When CaSe (Fm-3m) is measured, the static permittivity is 7.8. At the r²SCAN+D4 level, rock-salt CaSe (space group Fm-3m) shows a static dielectric constant of 10.9.
According to LDA, mullite-type BiMn2O5 has a static dielectric constant of 31.7.
At the revPBE level, aluminium molybdate (space group P2_1/c) shows a static dielectric constant of 7.2.
In experiments on Li3BO3 (P21/c), the static permittivity is 5 (ceramic, microwave frequency). According to B3LYP, α-trilithium borate has a static dielectric constant of 7.0.